With DFT (LDA), we obtain for Pt₅Cu₃ [#166] a formation energy from the elements of -0.13 eV per atom. Calculations on K₂SiAsP [#46] with PBEsol+D3(BJ) yield a formation energy from the elements of -0.48 eV per atom. Calculations on Hg2InSe [C2/m] with DFT (r2SCAN) (remark: doubtful: it includes the strain energy of another functional's geometry) yield a formation energy from the elements of -0.27 eV per atom. Experiment gives Cr23C6 (Fm-3m) a formation enthalpy of -364.84 kJ/mol. Calculations on Cr23C6 [Fm-3m] with SevenNet-l3i5 (machine-learned potential) yield a formation energy from the elements of -0.19 eV per atom. With hybrid DFT (HSE06), we obtain for Sn₂TiO₄ [#135] (remark: doubtful: it includes the strain energy of another functional's geometry) a formation energy from the elements of -2.11 eV per atom. With r²SCAN+SOC, we obtain for V₃PdCu [#107] a formation energy from the elements of -0.12 eV per atom. With DFT-PBEsol, we obtain for SrMgZn [#187] a formation energy from the elements of -0.08 eV per atom. With PET-OMat-S (machine-learned potential), we obtain for Ru₂Ni [#63] a formation energy from the elements of 0.05 eV per atom. With DFT (r2SCAN), we obtain for Sc₅SiTe₄ [#87] a formation energy from the elements of -1.26 eV per atom. Calculations on Mg₂Zn₃S₅ [#44] with PET-OMat-S+D3(BJ) (machine-learned potential) yield a formation energy from the elements of -1.12 eV per atom. Calculations on In2Ga3AsSb4 [Imm2] with vdW-DF3-opt1 (remark: doubtful: it includes the strain energy of another functional's geometry) yield a formation energy from the elements of -0.12 eV per atom. With hybrid DFT (HSE06), we obtain for Pt3Sn4 [R-3m] a formation energy from the elements of -0.62 eV per atom. Calculations on Zr₅ZnPb₃ [#193] with BEEF-vdW yield a formation energy from the elements of -0.27 eV per atom. Calculations on TiPtO₄ [#109] with DFT (r2SCAN) yield a formation energy from the elements of -1.96 eV per atom. With r²SCAN+rVV10, we obtain for FeAl₆Ge₂ [#189] a formation energy from the elements of -0.03 eV per atom. With hybrid DFT (HSE06), we obtain for BaMnFeAs2 [I-4m2] (remark: doubtful: it includes the strain energy of another functional's geometry) a formation energy from the elements of -0.70 eV per atom. With PET-OMat-S (machine-learned potential), we obtain for CePd₂In₈ [#12] a formation energy from the elements of -0.32 eV per atom. Calculations on Ag₆Cu [#148] with hybrid DFT (HSE06) (remark: doubtful: it includes the strain energy of another functional's geometry) yield a formation energy from the elements of 0.04 eV per atom. With DFT (r2SCAN), we obtain for Sr₅Nb₃VO₁₅ [#156] a formation energy from the elements of -3.20 eV per atom. With DFT-PBEsol, we obtain for La₂FeAlO₆ [#87] (remark: not the ground state) a formation energy from the elements of -2.89 eV per atom. Calculations on 3R-CaGe₂ [#166] with DFT (LDA) (remark: doubtful: it includes the strain energy of another functional's geometry) yield a formation energy from the elements of -0.55 eV per atom. With hybrid DFT (HSE06), we obtain for V₅Pd [#12] (remark: doubtful: it includes the strain energy of another functional's geometry) a formation energy from the elements of -0.17 eV per atom. Calculations on Sc₂Se₃ [#167] with DFT (r2SCAN) yield a formation energy from the elements of -1.93 eV per atom. With WC, we obtain for ScZn₂Ga₂ [#139] (remark: doubtful: it includes the strain energy of another functional's geometry) a formation energy from the elements of -0.33 eV per atom.